Computed values

Compound	Symmetry	System	Method	Heat of solution of Se on N's site [eV]	Heat of solution of Se on N's site at saturation [eV]	Change of volume by one atom of Se on N's site [Å³]
Ti3AlN4	Pm-3m	dilute Se impurity	r²SCAN	2.78	4.39	16.5
YTaN2	Pnma	dilute Se solute	r²SCAN	1.10	3.77	15.2
Hf2BN	Cmcm	dilute Se impurity	r²SCAN	0.78	3.68	16.6
HfTaN2	Pbcm	dilute Se solute	r²SCAN	3.33	5.14	15.0
Zr7N8	P-1	dilute Se impurity	r²SCAN	1.35	3.00	11.9